Computed values

Crystal  Symmetry  Case  Functional  Result
BaMg2O3  Immm, no. 71  N_i center  the study of a defect (r2SCAN, against HSE06's band edges)  ΔHf of the defect at EF = E_VBM + Eg/2 in its most favorable growth limit 5.02 eV; midgap interstitial formation energy E_form relative to the elemental phase 3.99 eV
YPtAl5  P4/mmm, no. 123  -  DFT-r2SCAN  enthalpy of formation -0.67 eV per atom
(0001) Hf3Ti2Sb3 surface  P6_3/mcm, no. 193  -  DFT-r2SCAN  γ_surf 1.13 J/m²
Ni2TiO4  Cmmm  (201) surface  RPBE  O adsorption energy (RPBE) 2.18 eV; Cl adsorption energy (RPBE) -0.18 eV; RPBE adsorption energy difference E_ads(O) − E_ads(Cl) 2.36 eV